monoclinic Mo6NbTa2 (space group No. 12) / PET-OMat-S (machine-learned potential) / shear modulus (Hill average) 84.01 GPa / Young's modulus (Hill average) 224.6 GPa / Poisson's ratio (Hill average) 0.337 / longitudinal speed of sound in a polycrystal 5.448 km/s / transverse speed of sound in a polycrystal 2.701 km/s / elastic Debye temperature 354.5 K
rhombohedral ZrNbHfS6 (space group No. 146) / rVV10 / bulk modulus 42 GPa
tetragonal ordered In0.2Al0.8As0.8Sb0.2 (space group No. 119), at 4 GPa / HSE06 / calculated band gap 1.70 eV
trigonal HgPbSeTe (space group No. 156) / HSE06 / calculated smallest direct gap 0.306 eV
monoclinic MoW2S4Te2 (space group No. 8), +1% [010] uniaxial strain / rev-vdW-DF2 / hole mass (harmonic mean over directions) 0.876 m_e / energy relative to the unstrained cell 1.055 meV/atom / uniaxial stress, positive in tension 1.729 GPa
Y2FeCoGe4 (space group C2), C2 order / PBEsol / density of states within about 0.4 eV of the Fermi level 0.731 states/eV per atom
hexagonal WNiAs2 (space group No. 194) / HSE06 / calculated band gap 0.00 eV
tetragonal Pt3ScGe (space group No. 99) / MACE-MPA-0 (machine-learned potential) / volume 18.7 Å³ per atom
rhombohedral ordered In0.5Ga0.25Al0.25P (space group No. 160) / r2SCAN / volume 23.0 Å³ per atom
monoclinic bismuth diselenide (space group No. 12) / r²SCAN+D3(BJ) / hole mass (harmonic mean over directions) 0.245 m_e
tetragonal Sc2AgAsSe2 (space group No. 119), lattice parameters set to AgIn2AsSe2 values / r2SCAN / bulk modulus 51 GPa
monoclinic Pb2Ge3C (space group No. 8) / PBEsol / density of states within about 0.2 eV of the Fermi level 0.146 states/eV per atom